Within DFT (LDA), Cu₃O₄ (space group Fd3̄m, No. 227) is found to have a net moment of 0.13 μB/atom.
Within DFT (r2SCAN), FeS (space group P4/nmm) (remark: not the ground state; doubtful: it relaxed to a cell whose proportions differ from the given one's by over 8%) is found to have a net moment of 1.90 μB/atom.
CsTiTeSe (space group Pmm2, No. 25) was studied in optB88-vdW, where its net moment equals 0.25 μB/atom.
Within DFT (r2SCAN), KCoFeF₆ (space group P321, No. 150) is found to have a net moment of 0.22 μB/atom.
Within r2SCAN0+D4, NaNdS2 (space group R-3m) (+1% biaxial strain in the (0001) plane) is found to have a net moment of 0.75 μB/atom.
trimanganese tellurate (space group R3̄, No. 148) was studied in DFT-PBE (remark: not the ground state), where its net moment equals 1.50 μB/atom.
MnZnPI (space group Cm, No. 8) (+2.25% biaxial strain in the (010) plane, other dimensions held) was studied in BLYP, where its net moment equals 0.00 μB/atom.
copper(I) gallium oxide (space group Cmmm, No. 65) (started as Cmmm (form 1)) was studied in PBE+D4, where its net moment equals 0.02 μB/atom.
Within DFT (LDA), CrFeNiCu (space group P4mm, No. 99) is found to have a net moment of 0.60 μB/atom.
MnFePdCo (space group P4mm, No. 99) was studied in DFT-PBEsol, where its net moment equals 2.11 μB/atom.
Within optB88-vdW, stannite-type Cu₂CoSiS₄ (-0.8% biaxial strain in the (001) plane) is found to have a net moment of 0.00 μB/atom.
FePtPd₆ (space group Cmcm, No. 63) was studied in vdW-DF, where its net moment equals 0.62 μB/atom.